[r2SCAN] Mg dopant at the fcc-Cu Σ27[1-10](115) STGB, site of lowest segregation energy, one solute atom per 1.00 nm²: nearest Cu neighbour distance from the Mg solute = 2.58 angstrom, q_Bader of the Mg solute = 1.59 e, atomic volume of the Mg solute (Voronoi) = 13.6 Å³